DFT results

compound & symmetry & system & functional & result \\
\hline
Ba2H2O & P-3m1 & - & r2SCAN+rVV10 & formation energy -1.5 eV/atom \\
Ga8 Np3 & No. 191 & - & r2SCAN & magnetic moment 1.2 μB/atom \\
LiAlS2 & Pna21 & start: r²SCAN & GW (G0W0 from r2SCAN) & computed band gap 6.3 eV \\
K1 Pd1 Sc1 Sn1 & No. 216 & - & HSE06 & computed band gap 0.6 eV \\
Sc2AlO3N & R3m & - & r2SCAN & magnetic moment 0.0 μB/atom \\
C2 Mn1 N2 & No. 215 & transition: Curie & r2SCAN+rVV10 fit to orders, mean field & mean-field Curie temperature by the fit to orders 422 K \\
Bi1 I1 Se1 & No. 62 & - & r2SCAN+rVV10 & shear modulus 10 GPa; Young's modulus 26 GPa \\
Al8 Fe4 Zr1 & No. 139 & - & r2SCAN & density 4.81 g/cm³; energy above competing phases -30 meV/atom; cohesive energy 4.46 eV/atom; states at Fermi level 0.42 per eV per atom \\